Computed values

* AgBa4Rh2 (I-42d): HSE06 average DOS within approximately ±0.4 eV of the Fermi level 0.406 states/eV per atom
* ordered HfS0.2Se1.8 (Cm), two-dimensional crystal, 2 layers: r2SCAN+D3(BJ) calculated band-gap energy 0.95 eV